Computed values

According to WC, MgLa2Zn [Fm-3m, no. 225] (remark: without LO-TO splitting) has a highest Γ-point phonon frequency of 212 cm^-1.